Simulation summary

Task: estimate the LDA result for tetragonal Zn2YGe (P4/mmm, #123).
Answer: volume 17.3 Å3/atom

Q: What does r²SCAN give for rhombohedral Zn2Be3S5 (R3m, #160)?
A: The volume is 16.5 Å3/atom.

Q: What does PET-MAD-S 1.6 (machine-learned potential) give for orthorhombic In3PAsSb (Imm2, #44)?
A: The lowest zone-center optical phonon frequency (negative if imaginary) is 47.24 cm-1, the average lattice thermal conductivity at 300 K is 13.01 W/(m K) and the directionally averaged lattice thermal conductivity at 300 K without isotope scattering is 13.05 W/(m K).

Q: What does HSE06 give for tetragonal Cu4Zr6TiSc (I4mm, #107) ((001) biaxial strain, ε = +1.2%)?
A: The volume is 19.1 Å3/atom.

Q: What does r2SCAN+D4 give for InGa3Te2Se2 (R3m)?
A: The harmonic mean of the directional hole effective masses is 0.242 m0.

Q: What does r2SCAN+rVV10 give for Y2Sc2Se3S (Pm)?
A: The theoretical electronic band gap is 0.00 eV.

Task: estimate the r2SCAN+D3(BJ)-ATM result for monoclinic AlScY2O6 (C2/m, #12).
Answer: static dielectric constant ε_0 47.7

Q: What does r²SCAN give for monoclinic SnCdCu2S2Te2 (C2, #5)?
A: The average nearest-neighbor distance around Te (CN = 4) is 2.706 angstrom.

Task: estimate the HSE06 result for L12 Pd3Ti ((111) biaxial strain, ε = -1.5%).
Answer: mean Fermi speed 3.259 10⁵ m/s, elastic strain energy 8.632 meV per atom and avg. in-plane stress (+ = tension) -6.455 GPa

Task: estimate the WC result for trigonal Sr3As2 (P-3m1, #164) (remark: doubtful: it relaxed to a cell whose proportions differ from the given one's by over 8%).
Answer: incompressibility 26 GPa

Task: estimate the r²SCAN result for trigonal Cd2SrO3 (P-3m1, #164) (remark: without LO-TO splitting).
Answer: maximum zone-center phonon frequency (no LO-TO splitting) 462 cm-1

Task: estimate the MS0 result for orthorhombic InRh3Mg2 (Cmmm, #65).
Answer: DOS within ~0.2 eV of E_F 0.352 states/eV per atom

Q: What does r²SCAN give for monoclinic AuAg2Na3F6 (C2/m, #12) ((001) biaxial strain, ε = -1.6%) (remark: without LO-TO splitting)?
A: The maximum zone-center phonon frequency (no LO-TO splitting) is 516 cm-1.

Task: estimate the r²SCAN result for monoclinic HfCu2Se3 (C2/m, #12).
Answer: effective mass of electrons 0.80 m0

Task: estimate the PET-OMat-S+D3(BJ) (machine-learned potential) result for orthorhombic BAlAs2 (Pmm2, #25) ((001) biaxial strain, ε = +1.5%).
Answer: elastic strain energy 4.264 meV per atom and avg. in-plane stress (+ = tension) 2.428 GPa

Q: What does LDA give for tetragonal Zr2N (I4_1/amd, #141) (remark: doubtful: it includes the strain energy of another functional's geometry)?
A: The relative energy vs. the P42/mnm polymorph is 3.46 meV per atom.